DFT results

Compound	Symmetry	Case	Method	Remark	Result
hexagonal AlBN2	P-6m2, hexagonal	-	GW (G₀W₀@PBEsol)	-	calculated band-gap energy 3.97 eV
monoclinic ordered SnS1.25Se0.75	Cm, monoclinic	-	DFT-LDA	doubtful: it includes the strain energy of another functional's geometry	enthalpy of formation -0.44 eV/atom
W2MoS4Se2	-	sheet, +2% biaxial strain in its plane	DFT (PBEsol)	-	CBM effective mass 0.35 mₑ
lanthanum zirconate pyrochlore	-	+4.5% strain applied along the [001] axis	DFT (PBE)	-	CBM effective mass 0.90 mₑ